* As4Ba3In2 in C2/c: r²SCAN+rVV10 K 40.8 GPa
* InNaO12P3Ta in R3c: r2SCAN energy above the ground-state hull 21 meV atom⁻¹, cohesive energy per atom 5.61 eV per atom, mass density 4.07 g cm⁻³, energy of formation including the spin-orbit interaction -2.511 eV per atom
* Au3Bi4Nd3 in I-43d: r²SCAN+rVV10 principal component of the electric field gradient at the bismuth site -46.2 ×10²¹ V/m², EFG asymmetry parameter η at the Bi site 0.00, Bi quadrupolar coupling constant C_Q (absolute value) 471 MHz, highest ν_NQR(Bi) 78.5 MHz
* CaO6SnW in P-31c: r2SCAN electron band mass 0.91 m0
* GdYbV2O8 in I-4m2: r2SCAN calculated electronic band gap 0.97 eV
* Al2CaMgPd2 in P-3m1: r2SCAN principal component of the electric field gradient at the calcium site -1.59 ×10²¹ V/m², EFG asymmetry parameter η at the Ca site 0.00, Ca quadrupolar coupling constant C_Q (absolute value) 1.57 MHz, highest ν_NQR(Ca) 0.336 MHz, principal component of the electric field gradient at the magnesium site 0.90 ×10²¹ V/m², EFG asymmetry parameter η at the Mg site 0.00
* cesium tellurate in Pnma: r2SCAN distance between the nearest tellurium and oxygen atoms 1.82 Å, distance between the nearest cesium and oxygen atoms 2.90 Å
* Ba3Ca2Si2N6 in C2/c: r2SCAN effective mass of holes at 18° to the a-axis 0.98 m0, hole eff. mass (18° from ab-plane normal) 2.1 m0, effective mass of holes in the b direction 7.4 m0